Calculated properties

LaYP<sub>2</sub> (space group R-3m, rhombohedral) by MACE-MPA-0 (machine-learned potential) -> minimum optical phonon frequency ω<sub>min</sub> at the Γ point (imaginary modes negative) 108.8 1/cm
MgGa<sub>2</sub> (space group I4/mmm, tetragonal), point defect Al<sub>Mg</sub>, 1-in-9 replacement by LDA (remark: doubtful: it includes the strain energy of another functional's geometry) -> substitution energy 0.35 eV
KBrF<sub>6</sub> (space group R-3m, rhombohedral), (11-20)-oriented surface, 7.7 Å thick by r²SCAN -> γ<sub>surf</sub> 0.08 J/m2
YScInN3 (space group P4/nmm), (001) surface, 13.9 Å film by PET-MAD-S 1.6 (machine-learned potential) -> γ<sub>surf</sub> 0.97 J/m2
A15 Nb<sub>3</sub>Te by PBEsol -> DOS within ~0.4 eV of E<sub>F</sub> 0.507 states/eV per atom
Sr<sub>2</sub>Ni<sub>4</sub>GaGe (space group P2<sub>1</sub>/m, monoclinic) by PET-OMat-S (machine-learned potential) -> ΔE<sub>f</sub> -0.37 eV/atom
HfPtSi (space group Pnma), Mn substituting for Si, 1 in 8 by r²SCAN (remark: doubtful: the moment doesn't fit the electron count, so bands are partly filled on this k-mesh) -> net spin magnetisation per cell 3.152 μ_B, largest local magnetic moment (spin contribution) 3.663 μ_B
CaAu<sub>4</sub>Cd<sub>2</sub> (space group I4/mmm, tetragonal), (100)-oriented surface, 10.6 Å thick by HSE12 (remark: doubtful: it includes the strain energy of another functional's geometry) -> γ<sub>surf</sub> 1.00 J/m2